Calculated properties

DD-PBE0 on HSE06 geometries gives the V(Si)–H(i) center in 4H-silicon carbide (4H polytype, charge state -1, S = 1, at the hexagonal Si site, approximately C_3v symmetry) (remark: such values missed their lab check; not corrected for spin contamination) a zero-field splitting D (spin-spin part only) of 1868 MHz and a size of the zero-field splitting E (spin-spin part only) of 0.00 MHz.